Simulation summary

Formula & Symmetry & Case & Method & Remark & Result \\
\hline
MgCaO2 & Pmmn & - & rigid-ion Morse (force field) & - & atomic volume 12 Å³ per atom \\
Heusler TiPd2Al & Fm-3m & (110) surface, 19.7 Å film & optB86b-vdW & - & electronic density of states near the Fermi level (within about 0.2 eV) 0.785 states/eV per atom \\
antifluorite Mg2Ge & - & hafnium replacing magnesium, on 1 of 16 sublattice sites & LDA+SOC & doubtful & total spin moment per cell 0.224 μB; maximum atom-resolved spin moment 0.037 μB \\
Ag2CuInS4(100) surface & I-4, tetragonal & thickness t = 5.6 Å & DFT (PBEsol) & - & surface formation energy 0.4 J m⁻² \\
HfZrVS6 & Cm, monoclinic & 2D slab, layer number N = 1 & HSEsol & - & magnetic moment 0.1 Bohr magnetons per atom \\
Zr3TiN4 & Cmmm, orthorhombic & neutral hydrogen interstitial, 32-atom simulation cell & r2SCAN+SOC & - & electronic density of states near the Fermi level (within about 0.4 eV) 0.350 states/eV per atom \\
Ti4InN2Se & Amm2, orthorhombic & - & BEEF-vdW & - & electronic density of states near the Fermi level (within about 0.4 eV) 0.538 states/eV per atom \\
In7AsSb6 & Cm & Sn substituting for In (site 7 of 7), 1 in 21 & r2SCAN meta-GGA & - & substitution energy E_sub 0.9 eV \\
RbCrF6(11-20) surface & R-3, rhombohedral & thickness t = 7.5 Å & BLYP & - & E_vac − E_CBM 6.9 eV \\
TiNiSi(10-10) surface & P-62m, hexagonal & thickness t = 15.7 Å & DFT (PBEsol) & - & computed electronic band gap 0.0 eV \\
Ta5Nb6Pd & Immm & neutral Ta vacancy (site 2 of 3), 24-atom cell & r2SCAN meta-GGA & - & mean outward NN displacement Δr around the defect -0.117 angstrom; max. displacement of host atoms 0.163 angstrom \\
HfTi2Se6 & P-31m & - & r2SCAN+D3(BJ) & - & ΔHf -1.4 eV/atom \\
Pd13Al9 & P-3m1, trigonal & gold replacing palladium (site 1 of 4), on 1 of 26 sublattice sites & SCAN+rVV10 & - & electronic density of states near the Fermi level (within about 0.4 eV) 0.289 states/eV per atom \\
SnGeSeTe & Cm & P substituting for Se, 1 in 9 & optB88-vdW & doubtful: it includes the strain energy of another functional's geometry & substitution energy E_sub 1.1 eV \\
YLu2ScO6 & R3, rhombohedral & neutral vacancy on the lutetium sublattice (site 1 of 2), 30-atom supercell, referenced to the pure elements & MACE-MPA-0 (machine-learned potential) & - & ΔEf 12.7 eV \\
Mg8SiGe3 & Pm-3m, cubic & phosphorus replacing germanium, on 1 of 6 sublattice sites & HSE06 hybrid DFT & - & substitution energy E_sub -0.4 eV \\
MnFe9CoPt & P4mm, tetragonal & silver replacing iron (site 2 of 6), on 1 of 18 sublattice sites & r2SCAN+rVV10 & doubtful: it includes the strain energy of another functional's geometry & substitution energy E_sub 1.6 eV \\
Ga3Al5N7As & Cm & neutral N vacancy (site 1 of 7), 32-atom cell, from the pure elements & MACE-MPA-0 (machine-learned potential) & - & ΔEf 5.0 eV \\
Cu2In2SiS6 & Cc, monoclinic & neutral vacancy on the indium sublattice (site 1 of 2), 44-atom simulation cell & HSE06 hybrid DFT & - & computed largest spacing between adjacent energy levels near the Fermi level 1.053 eV; computed ε(lowest unoccupied) − ε(highest occupied) 0.272 eV; total spin moment per cell 1 μB; maximum atom-resolved spin moment 0.321 μB \\
Pt2Pd8Bi & P-1, triclinic & - & MS-PBEl & - & electronic density of states near the Fermi level (within about 0.4 eV) 1.219 states/eV per atom \\
InAlSb2 & P3m1 & - & DFT (PBEsol) & - & incompressibility 48 GPa \\
MgLa2Ge2 & P4/mbm, tetragonal & neutral vacancy on the germanium sublattice, 30-atom simulation cell & DFT-LDA & - & electronic density of states near the Fermi level (within about 0.4 eV) 0.468 states/eV per atom \\
Sr2BeP2(100) surface & Cmc2_1, orthorhombic & thickness t = 7.9 Å & r2SCAN meta-GGA & - & ionization potential (IP) 4.0 eV \\
ZnSiO3 & Ibam, orthorhombic & gallium replacing silicon, on 1 of 8 sublattice sites & DFT-LDA & - & total spin moment per cell 0.998 μB; maximum atom-resolved spin moment 0.397 μB \\